First-principles data

SnSr3O4 (#36) was studied in r2SCAN, where its crystal density equals 5.39 g/cm3, its E_compound − E_competing phases equals 50 meV per atom and its E_coh equals 5.09 eV/atom.
Within r2SCAN+rVV10, TiHfSbSe6 (#12) is found to have a crystal density of 5.94 g/cm3, an E_compound − E_competing phases of 48 meV per atom, an E_coh of 4.39 eV/atom and a density of states at the Fermi energy of 0.11 per eV per atom.
Sr10Ba5Na2Si32 (#1) was studied in r2SCAN, where its crystal density equals 3.18 g/cm3, its E_compound − E_competing phases equals 31 meV per atom and its E_coh equals 4.04 eV/atom.
Within r2SCAN, Pd2SrGe2 (#139) is found to have a crystal density of 7.44 g/cm3, an E_coh of 4.28 eV/atom and a density of states at the Fermi energy of 0.533 per eV per atom.
Within r2SCAN+rVV10, TiGaBiS5 (#14) is found to have a crystal density of 4.63 g/cm3, an E_compound − E_competing phases of 92 meV per atom and an E_coh of 4.11 eV/atom.
Within r2SCAN, Al2Ir4FeB (#38) is found to have a crystal density of 14.37 g/cm3, an E_compound − E_competing phases of 83 meV per atom, an E_coh of 6.38 eV/atom and a density of states at the Fermi energy of 0.31 per eV per atom.
PtCo2Ti (#225) was studied in r2SCAN, where its crystal density equals 11.14 g/cm3, its E_compound − E_competing phases equals 166 meV per atom, its E_coh equals 5.29 eV/atom and its density of states at the Fermi energy equals 1.05 per eV per atom.
Ac2Cu2O5 (Pbam) was studied in r2SCAN+U, where its crystal density equals 9.14 g/cm3 and its E_compound − E_competing phases equals -8 meV per atom.
Within r2SCAN+U+rVV10, Fe5CuO8 (#216) is found to have a crystal density of 5.23 g/cm3.
Within r2SCAN, CoFe3N (#221) is found to have a crystal density of 7.45 g/cm3, an E_compound − E_competing phases of 137 meV per atom, an E_coh of 4.72 eV/atom and a density of states at the Fermi energy of 0.96 per eV per atom.
Within HSE06, Ta2HfSiB2O12 (#109) is found to have a crystal density of 7.61 g/cm3 and an E_compound − E_competing phases of 71 meV per atom.
MnFeO3H (#36) was studied in r2SCAN+U+rVV10, where its crystal density equals 4.63 g/cm3 and its E_compound − E_competing phases equals 63 meV per atom.